{"compound": "gas-phase reaction MoO2Br2 + Si(NH2)(OSiH3)3 → MoO2(NHSi(OSiH3)3)Br + HBr", "system": "second reactant: a molecular model of an amino group on oxide; surface modeled: silicon oxynitride", "method": "ωB97M-V//ωB97X-D3(BJ)", "remark": "another of the model's groups binds in the highest saddle, which may lie too low", "Eckart tunnelling correction κ for the highest-energy TS at 100 °C": 1, "Eckart tunnelling correction κ for the highest-energy TS at 200 °C": 1, "Eckart tunnelling correction κ for the highest-energy TS at 300 °C": 1, "Eckart tunnelling correction κ for the highest-energy TS at 400 °C": 1}
{"compound": "gas-phase dissociative ionization e⁻ + GaMe2(NC4H8) → GaMe(NC4H8)⁺ + CH3 + 2 e⁻", "system": "ligand: pyrrolidino", "method": "r2SCAN-D4//ωB97X-D3(BJ)", "remark": "not checked against measurements", "0 K thermochemical limit for the reaction [eV]": 9.06}
{"compound": "gas-phase reaction ZrF3Cl → ZrF3 + Cl", "method": "PBE0-D3(BJ)", "reactant Zr-Cl distance to the leaving group [Å]": 2.342, "total Wiberg-Mayer bond order to the dissociating ligand": 0.98, "reciprocal of the compliance constant of the bond that breaks [N/m]": 240, "Bader charge of the leaving ligand in the reactant [e]": -0.63, "unrelaxed electronic dissociation energy [kJ mol⁻¹]": 517}
{"compound": "amorphous InGaZnO_x (In/Ga/Zn molar ratio 1/2/1)", "system": "Ga atom (bonded to 4 O at 1.80 to 1.86 Å), pristine, quenched model 2", "method": "LAK on r2SCAN geometries", "remark": "such values missed their lab check; a learned potential made the glass", "⁷¹Ga C_Q [MHz]": -12.2}
{"compound": "amorphous InGaZnO_x (In/Ga/Zn molar ratio 5/1/6)", "system": "O atom (neighbours Zn at 1.95 Å (which has 4 O), Zn at 1.99 Å (4 O), Zn at 2.11 Å (5 O), In at 2.16 Å (6 O); 3.24 Å from the defect) at an O vacancy holding one H (charge +1; as H on metal; the missing O was bonded to 2 In and 2 Zn; nearest metals Zn at 2.2 Å, In at 2.2 Å, Zn at 2.6 Å, Zn at 2.6 Å and In at 2.7 Å)", "method": "HSE06 ΔSCF on r2SCAN geometries", "remark": "not checked against measurements; a learned potential made the glass; without the cell's charged background, about 0.2 eV higher per unit of positive charge", "O 1s BE shift vs. mean O BE of the defect-free film [eV]": 0.08}
{"compound": "hydroxylated wurtzite ZnO(0001) surface with a bridging OH density of 5.6 nm⁻²", "system": "reaction O-H* + O-GaEt2* → (O)2GaEt* + C2H6 (later ligand exchange; following O-H* + GaEt3 → O-GaEt2* + C2H6; the grafted Ga is bonded to one O and one OH of the surface), 1.08 nm² surface cell", "method": "ωB97M-V//r2SCAN+rVV10", "remark": "r2SCAN+rVV10 missed its lab check on barriers; may be largely strain; the polar slab has an unscreened field", "ΔE‡ [eV]": 1.56, "backward barrier from the adsorbed products [eV]": 1.02}
{"compound": "cyclo[CCH₂CHCHCHCHCH₂CH]* → cyclo[CCH₂CHCHCHCHCHCH]* + H* on θ-CuAl₂(001) with Al termination", "method": "optB88-vdW//rev-vdW-DF2", "remark": "the same calculation in rev-vdW-DF2 missed its lab check", "E_a from the adsorbed reactant [eV]": 1.02}
{"compound": "non-crystalline Ga-Zn oxide of metal composition Ga:Zn = 2:1", "system": "Ga atom (bonded to 4 O; to 5 O without the defect; 2.30 Å from the defect) at an O vacancy holding one H (charge -1; as H on metal; the missing O was bonded to 3 Ga; nearest metals Ga at 1.9 Å, Ga at 1.9 Å, Ga at 2.3 Å, Zn at 3.2 Å and Ga at 3.3 Å)", "method": "DFT-r2SCAN", "remark": "not checked against measurements; a learned potential made the glass; metals trap two of the electrons, and in HSE06 such forms are almost never as stable as charge +1; without the cell's charged background, about 0.2 eV higher per unit of positive charge; with the core hole its sign may differ", "Ga 1s XPS binding energy shift (initial-state approximation) referenced to the mean of all Ga sites in the defect-free film [eV]": 0.44, "initial-state Ga 1s core-level binding energy shift relative to the same atom in the defect-free structure [eV]": 0.46}
{"compound": "Ni/Si-terminated NiSi(111) with adsorbed NiCl", "method": "rev-vdW-DF2", "minimum adsorbate–surface Ni–Si distance [Å]": 2.22, "d_min(Ni_ads-Ni_surf) [Å]": 2.52, "minimum adsorbate–surface Cl–Si distance [Å]": 2.22, "Ni–Cl bond length in the adsorbate [Å]": 2.31}
{"compound": "sinoite (disilicon dinitride oxide)", "system": "Al_{Si}, charge 0, spin 1/2, about C1 symmetry, nucleus: Al with 1 O at 1.69 Å and 3 N at 1.80 to 1.93 Å, part of the defect, 1.93 Å from the atom with the most spin", "method": "DD-PBE0 on HSE06 geometries", "remark": "the isotropic part lacks core polarization", "²⁷Al isotropic hyperfine coupling constant [MHz]": -21.1, "²⁷Al anisotropic hyperfine constant b (A∥ = a + 2b) [MHz]": 0.63}
{"compound": "anatase polymorph of TiO₂ with 1 O-site vacancy and substitution of 2 Ti by La per 24 formula units", "system": "most stable configuration found, fully relaxed cell, orthorhombic Pmm2, parent anatase axes with a ≤ b", "method": "r2SCAN+rVV10", "remark": "this method missed its lab check; the anatase cell is partly reconstructed; the cell is polar, so this may be a frozen ferroelectric's response; its symmetry isn't settled", "wavenumber of the soft transverse optical phonon polarised along a [cm⁻¹]": 169, "soft TO mode frequency for E ∥ b [cm⁻¹]": 232, "soft-mode frequency ω_s in the c direction [cm⁻¹]": 277, "Δε_soft/ε_ion along a": 0.12, "soft-mode fraction of the ionic dielectric constant along b": 0.23, "soft-mode fraction of the ionic dielectric constant along c": 0.15}
{"compound": "gaseous BCl(OH)", "system": "name: chloro(hydroxo)boron", "method": "ωB97M-V without VV10//ωB97X-D3(BJ)", "permanent dipole moment (PDM) [D]": 2.00}